Computed values

Formula & Symmetry & Case & Method & Specific surface energy [J/m2] \\
\hline
NbAsP(100) surface & C2/m & 16.1 Å film & GGA-PBE & 1.48 \\